[HSE06 on r2SCAN+rVV10 geometries] Ge:ZrO₂, monoclinic P21/c, with Ge on 3.12% of cation sites and uncompensated V_O on 1.56% of O sites, fully relaxed Zr₃₁GeO₆₃ supercell, one special quasi-random structure (remark: not checked against measurements): highest occupied level relative to that of the polar Pca2_1 phase, aligned at the anions = 0.09 eV, conduction band minimum relative to that of the polar Pca21 phase (aligned at the anions) = -0.10 eV
[harmonic transition-state theory on RPBE//rev-vdW-DF2] dissociation of adsorbed AlF₂ into AlF* and F* on Al-terminated Al₃Ta(110): log10 k_fwd (s⁻¹) at 200 °C = 6.2, log10 k_fwd (s⁻¹) at 300 °C = 7.5, log10 k_fwd (s⁻¹) at 400 °C = 8.3, log10(k_rev/s⁻¹) at 300 °C, per site at unit coverages = 11.6
[r²SCAN] wurtzite GaN with 16.7% Ca and 16.7% Ti on the cation sublattice, fully relaxed Ga₃₂Ca₈Ti₈N₄₈ supercell, one special quasi-random structure (remark: not checked against measurements): unit-cell edge length a = 3.307 Å, unit-cell parameter c = 5.260 Å
[rev-vdW-DF2] HCl* on Ni(111): shortest interfacial Cl–Ni bond, adsorbate Cl to surface Ni = 2.56 Å, Cl-H bond length of the adsorbed species = 1.31 Å
[r2SCAN with half a core hole] amorphous In-Ga-Zn oxide (In:Ga:Zn = 2:1:1), O atom (neighbours Zn at 1.95 Å (which has 4 O), Zn at 2.01 Å (4 O), In at 2.04 Å (4 O), Zn at 2.34 Å (5 O); 3.06 Å from the defect) at an O vacancy (charge 0; the missing O was bonded to 3 In and 1 Zn; nearest metals Zn at 1.7 Å, In at 2.1 Å, In at 2.1 Å, In at 2.6 Å and In at 3.5 Å), 1 eV broadening, energy scale calibrated to ZnO's measured peak (remark: not checked against measurements; a learned potential made the glass): O K-edge σ_abs at peak 1 of 3 = 1.12 Mb, cross section at the 2nd of 3 maxima in the O K-edge NEXAFS = 0.87 Mb, maximum cross-section of the 3rd of 3 peaks in the O K-edge absorption spectrum = 0.76 Mb
[HSE06] hafnon (HfSiO₄), vacant oxygen site next to hydrogen in an interstitial position, charge -2, spin 1/2, about C1 symmetry, nucleus: H with 2 Hf at 1.86 to 2.02 Å, 1 Si at 2.01 Å and 1 O at 2.11 Å, part of the defect, 1.86 Å from the atom with the most spin: ¹H HFC A_xx (principal value of smallest magnitude) = -1.82 MHz, intermediate-magnitude principal value of the ¹H hyperfine tensor = -8.66 MHz, largest-magnitude principal value of the ¹H hyperfine tensor = -23.2 MHz
[scalar-relativistic CCSD(T)] single gas-phase pair of neutral Be and Xe atoms, b = 0 trajectory on the lowest electronic state found, as a function of relative translational energy (remark: not checked against measurements): closest-approach distance at 1 eV = 2.423 Å, closest-approach distance at 3 eV = 1.937 Å, closest-approach distance at 10 eV = 1.526 Å, closest-approach distance at 30 eV = 1.204 Å, closest-approach distance at 100 eV = 0.859 Å, closest-approach distance at 300 eV = 0.605 Å
[rev-vdW-DF2] adsorbate-free anatase TiO₂(101), ordered monolayer of the sulfonic acid C18H38O3S (R-SO3H → RSO3* + H*, R = octadecyl, H* on a surface anion), packing density 5.17 molecules/nm², 2 per supercell (remark: not checked against measurements): reaction energy per molecule relative to the uncoated surface and gas-phase molecules (negative = favorable) = -2.90 eV, SAM formation energy per area vs the unfunctionalized surface and gas-phase precursor (favorable when negative) = -15.0 eV/nm²
[HSE06] V_O near the a-HfO₂/a-In₃GaZn₂O₈ interface, at a depth of 5.5 Å in amorphous HfO₂ from interface 1, 4-fold coordinated by Hf, E_F = E_VBM of a-In₃GaZn₂O₈, relative to molecular O₂ (remark: one site in one model; a nearby site is lower; a lower state of another sort isn't counted; a lower structure may be missing; not checked against measurements): formation energy (q = +2) = -0.43 eV
[PBEsol] Co [P63/mmc], cleavage through a sheet of V on Co sites in the (0001) plane, 4.78 V per nm² or 1 per 4 primitive cells of the plane, neutral cell, cut between atomic planes 1.98 Å apart (remark: not checked against measurements): relaxed W_sep (total for the two surfaces) = 5.24 J/m²
[ωB97M-V/SMD//B3LYP-D4] aqueous reaction Si(NH₂)₂(OH)-NHSiH₃ + F⁻ + NH₄⁺ (Si–N cleavage, silicon nitride cluster model), explicit solvation by 3 extra waters, 1 molar etchant in preassociated form, associative channel (remark: this method missed its lab check): complexation free energy at 25 °C (reactant complex minus separated reactants) = 12.8 kJ mol⁻¹, G_rel of the 1st TS (forming Si–F bond, 25 °C, zero at separated reactants) = 43.4 kJ mol⁻¹, free-energy difference at 25 °C (first intermediate, an adduct, minus separated reactants) = 28.9 kJ mol⁻¹, Gibbs free energy change from the separated reactants to the second intermediate, an adduct, at 25 °C = -16.2 kJ mol⁻¹, Gibbs free energy change for forming the third intermediate (adduct) from the isolated reactants at 25 °C = 7.4 kJ mol⁻¹, free energy of the H-transfer transition state TS4 relative to the isolated reactants at 25 °C = 39.7 kJ mol⁻¹
[r²SCAN] Si3Ge (P-4m2) with As on 2.08% of the Si sites (7.5×10²⁰ cm⁻³), ordered alloy, periodic array of neutral dopants, site beside 2 Si and 2 Ge, at the undoped r2SCAN lattice, site symmetry mm2, no spin-orbit coupling (remark: not checked against measurements; another form is close in energy, and other methods may prefer it): energy of the conduction valley at 0.33 of the way from Γ to Z relative to the band edge (undoped host) = 0.189 eV, change on doping in the energy of the conduction valley at 0.33 of the way from Γ to Z relative to the band edge = -0.024 eV
[HSE06 + one-dimensional multiphonon theory] wurtzite GaN, scandium replacing gallium next to a vacant gallium site, N↑ − N↓ equivalent to 1 μB at q = -2 and 0 μB at q = -3 (remark: the carrier changes its orbital on the way; such values missed their lab check badly, and real capture can be far faster): direct MPE electron capture cross section at 300 K (initial charge -2) = 1.7e-20 cm², direct MPE electron capture cross section at 150 K (initial charge -2) = 1.5e-21 cm², direct MPE electron capture cross section at 450 K (initial charge -2) = 5.8e-20 cm², electron trapping coefficient at 300 K via direct multiphonon emission, trap charge state -2 prior to capture = 4.4e-13 cm³/s, local Arrhenius activation energy of the electron-capture cross-section σ_n at about 300 K, trap charge -2 before capture = 0.08 eV
[r2SCAN-D4//ωB97X-D3(BJ)] gas-phase dissociation GaCl(OMe) → Ga(OMe) + Cl (remark: not checked against measurements): BDE at 0 K = 2.35 eV
[LC-ωPBE-D3(BJ)/SMD//B3LYP-D4] the aqueous cleavage of the Si-N bond of SiH(NH2)2-NHSiH3 (a cluster model of hydrogen-rich nitride or polysilazane) by acid hydrolysis with H3O⁺, 3 further explicit waters, etchant at 1 mol/L, associative path (remark: this method missed its lab check; in ωB97M-V/SMD it lies below a neighboring minimum, so is no barrier from that side): ΔG‡(TS2, H transfer) measured from the separated reactants at 25 °C = -22.4 kJ mol⁻¹, free energy of the third transition state (2 hydrogen transfers) relative to the isolated reactants at 25 °C = -14.8 kJ mol⁻¹
[r2SCAN+rVV10] Lu-doped wurtzite AlN with Lu on 8.33% of cation sites, (0001) thin film, +2% epitaxial strain, one Al₄₄Lu₄N₄₈ SQS supercell, lowest unconstrained path found for ferroelectric switching of 48 f.u. (remark: not checked against measurements): switching barrier E_b = 71.3 meV per formula unit
[ωB97M-V//ωB97X-D3(BJ)] gaseous CCl2BrI, name: bromodichloroiodomethane: proportion of I 5p character in the extra electron's orbital in the optimised anion structure = 29 %, proportion of C 2p character in the extra electron's orbital in the optimised anion structure = 28 %, proportion of C 2s character in the extra electron's orbital in the optimised anion structure = 15 %, proportion of Cl 3p character in the extra electron's orbital in the optimised anion structure = 14 %, proportion of Br 4p character in the extra electron's orbital in the optimised anion structure = 8 %, weight of the relaxed anion's excess-electron orbital outside the span of the occupied free-atom shells = 5 %
[HSE06] threefold-coordinated In atom (two P neighbors, one O neighbor, one dangling bond) near the Al₂O₃/In-terminated InP(001) interface, 0.4 Å inside InP from interface 1, the cation-terminated top InP (001) surface capped by Al₂O₃ (remark: one site in one model; this method missed its lab check): A_iso(115In) of the atom with the highest spin population, q = 0 = 5684.7 MHz
[RPBE on r2SCAN geometries] cubic Al [#225], Co_Al at the ISF on the (111) plane (remark: not checked against measurements; the reference site may not be converged): segregation energy at the site closest to the fault plane (negative = bound) = 0.100 eV, E_seg at the most stable site near the fault, negative for binding = -0.068 eV
[r2SCAN + Boltzmann transport with a constant relaxation time] orthorhombic HfCoAs [#62], DFT-r2SCAN optimised structure, b_0 < a_0 < c_0 (remark: this method missed its lab check on Hall coefficients for a constant mean free path; its Fermi surface is small, so slight doping could change this greatly): low-field ordinary Hall constant at 295 K for a field applied along the a direction (positive if hole-like) = -288 ×10⁻¹⁰ m³/C, low-field Hall coefficient R_0 for H ∥ b at T = 295 K = -14.8 ×10⁻¹⁰ m³/C, low-field ordinary Hall coefficient R_H at 295 K for B ∥ c = 190 ×10⁻¹⁰ m³/C, 295 K ordinary Hall coeff. (low field, avg. over directions, − for electrons, + for holes) = -37.4 ×10⁻¹⁰ m³/C
[harmonic transition-state theory on optB88-vdW//rev-vdW-DF2] decomposition of chemisorbed or physisorbed Ti(NH₂)Cl₂ to surface-bound Ti(NH)Cl₂ and H on N/Ti-terminated TiN(100) (remark: the same calculation in rev-vdW-DF2 missed its lab check on barriers): log10 k_fwd (s⁻¹) at 200 °C = 3.4, log10 k_fwd (s⁻¹) at 300 °C = 5.0, log10 k_fwd (s⁻¹) at 400 °C = 6.1, log10(k_rev/s⁻¹) at 300 °C, per site at unit coverages = 6.4
[ωB97M-V//ωB97X-D3(BJ)] IrO₂(OH)₂⁻(g) → IrO(OH)₂⁻(g) + O(g) (remark: not checked against measurements; unsure, as CCSD(T) disagrees; a ground state's spin is unsure): ΔE_diss(0 K) = 4.08 eV
[HSE06 on r2SCAN geometries] amorphous Ga-Zn-O with Ga:Zn = 1:2, Zn atom (neighbours O at 1.87, 1.94 and 1.95 Å; nearest metal Zn at 2.98 Å; 2.09 Å from the defect) at an O vacancy (charge +1; the missing O was bonded to 1 Ga and 3 Zn; nearest metals Ga at 2.0 Å, Zn at 2.1 Å, Zn at 2.3 Å, Zn at 2.4 Å and Zn at 3.5 Å) (remark: a learned potential made the glass; this form is never the stable one in HSE06): site-projected s spin magnetisation (PAW sphere) = 0.010 electrons, l = 1 projected spin population in the atom's PAW augmentation sphere = 0.015 electrons, local d spin magnetization in the PAW sphere = 0.009 electrons
[LDA] rutile TiO₂ supercell (8 formula units) containing 1 oxygen vacancy and 2 Y substituting for Ti, lowest arrangement found, (110) film clamped to the lattice of SnO2, space group Imm2, the ideal rutile cell's axes a ≤ b (remark: not checked against measurements; for one orientation of the dopants): unit-cell edge length a = 4.675 Å, unit-cell edge length b = 4.675 Å, c-axis length = 3.197 Å, V/f.u. = 34.82 Å³, maximum deviation of the cell angles from 90° = 4.6 deg
[r2SCAN+rVV10] a-Al₂O₃ slab with 7.2 surface OH per nm², reaction AlMe3 → AlMe2* + Me* (AlMe3 = trimethylaluminium) at a full inhibitor layer of aniline (bound by aniline + OH* → C6H6N* + H2O; 4.5 per nm²), lateral cell area: 1.11 nm² (remark: not checked against measurements; from a constrained structure, not a true saddle; one patch of a glass that a learned potential made; the slab has a lower form): saddle-point energy relative to the isolated reactants = 1.47 eV, reaction barrier from the adsorbed state = 1.97 eV, shift of the transition-state energy by the inhibitor, inhibited less uninhibited surface, each at its best site = 2.77 eV
[transition-state theory on ωB97M-V//PBE0-D3(BJ)] gas-phase reaction WEt6 + H2O → WEt5(OH) + C2H6 (remark: not checked against measurements; the barrier from the reactants' complex may be much higher): log10(k_obs/s⁻¹) under pseudo-first-order conditions, 100 Pa co-reactant, 200 °C = -4.5, log10(k_obs/s⁻¹) under pseudo-first-order conditions, 100 Pa co-reactant, 300 °C = -3.3, log10(k_obs/s⁻¹) under pseudo-first-order conditions, 100 Pa co-reactant, 400 °C = -2.5
[RPBE//rev-vdW-DF2] dissociation of adsorbed RuHCl₃ into RuCl₃* and H* on Al-terminated RuAl(100) (remark: this method puts whole depositions too far uphill; a bond is so stretched that an adsorbate may be little more than its pieces): reaction energy with each species adsorbed separately = 0.67 eV
[r2SCAN+rVV10] wurtzite GaN with Sc on 50% of the cation sites, with the dopants filling whole columns along c, stress-free, Ga24Sc24N48 cell: mean Ga charge state from Bader partitioning, positive for electron loss = 1.64 e, mean Sc charge state from Bader partitioning, positive for electron loss = 1.89 e, mean N charge state from Bader partitioning, positive for electron loss = -1.76 e
[r2SCAN on HSE06 geometries] monoclinic HfO₂, niobium replacing hafnium, charge -1, spin 1, about C1 symmetry, nucleus: Nb with 7 O at 2.11 to 2.28 Å, part of the defect and with the most spin (remark: transition-metal guests' couplings missed their lab check; much of the isotropic part may be the PAW potential's error; the PAW potential put a test molecule's isotropic part far off; the orbital term is left out, and may be large; in a test radical the isotropic part was over 25% off the all-electron value): ⁹³Nb isotropic hyperfine coupling constant = -248 MHz
[PBEsol + Landauer transport] (1 2̄ 11)//(6 1 1̄1) asymmetric boundary (78°) in Os₂Al₃-structured Ru₂Al₃ (remark: the same calculation in r2SCAN missed its lab check on pure metals' clean boundaries; a form of nearly equal energy has another resistance): specific resistance = 3.66 fΩ m², mean electron reflectance with the (1 2̄ 11) grain as the incident side = 59.5 %, mean electron reflectance with the (6 1 1̄1) grain as the incident side = 64.2 %, Landauer conductance per unit area = 0.1689 ×10¹⁵ S/m²
[RPBE//rev-vdW-DF2] N(CH₃)₂(a) → CH₃NCH₂(a) + H(a) on the Ir(111) facet (remark: not checked against measurements): reaction energy with each species adsorbed separately = -0.46 eV
[rev-vdW-DF2] an adlayer of CH3C on Si-terminated NiSi2(111), 1.15 nm² cell (remark: not checked against measurements; lies above a mixture of thinner and denser layers in rev-vdW-DF2): adlayer formation energy per adsorbate at 1.7/nm², with gaseous CH₄ and H₂ as reference states = 2.48 eV, adlayer formation energy per adsorbate at 2.6/nm², with gaseous CH₄ and H₂ as reference states = 2.41 eV